DFT results

orthorhombic HfGe [Pnma] / vdW-DF3-opt1 / D(E) averaged from about 0.4 eV below to about 0.4 eV above EF 0.298 states/eV per atom
tetragonal MgTaPt2 [P4/mmm] / PBEsol / D(E) averaged from about 0.4 eV below to about 0.4 eV above EF 0.422 states/eV per atom / polycrystalline shear modulus in the Voigt-Reuss-Hill approximation 95.90 GPa / polycrystalline Young's modulus (Hill) 244.2 GPa / elastic stiffness c11 343.1 GPa / elastic stiffness c12 82.64 GPa / elastic stiffness c13 130.5 GPa
Hf2Rh3 [I4/mmm] / r²SCAN / D(E) averaged from about 0.4 eV below to about 0.4 eV above EF 0.599 states/eV per atom
hexagonal Ru2BC [P-6m2], 1:1 superlattice / r²SCAN / D(E) averaged from about 0.4 eV below to about 0.4 eV above EF 0.332 states/eV per atom
tetragonal SrZnIn2Pb [I4mm] / HSE06 / D(E) averaged from about 0.4 eV below to about 0.4 eV above EF 0.277 states/eV per atom
Al6N3P2As [Pm] / PBEsol / D(E) averaged from about 0.4 eV below to about 0.4 eV above EF 0.058 states/eV per atom
monoclinic Mg2ZnAl2 [P2/m] / PBEsol / D(E) averaged from about 0.4 eV below to about 0.4 eV above EF 0.408 states/eV per atom
tetragonal WIr2Pt2 [P4/n], 2:2 superlattice / r²SCAN / D(E) averaged from about 0.4 eV below to about 0.4 eV above EF 0.816 states/eV per atom
tetragonal NiPt2Zn [P4/mmm] / WC / D(E) averaged from about 0.4 eV below to about 0.4 eV above EF 0.972 states/eV per atom
Nb3Si [Pmmn] / PBEsol / D(E) averaged from about 0.4 eV below to about 0.4 eV above EF 0.765 states/eV per atom
tetragonal MgHfZrPd [P4mm] / LDA / D(E) averaged from about 0.4 eV below to about 0.4 eV above EF 0.609 states/eV per atom
Ti4PdCu [Cmmm] / MS-PBEl / D(E) averaged from about 0.4 eV below to about 0.4 eV above EF 0.693 states/eV per atom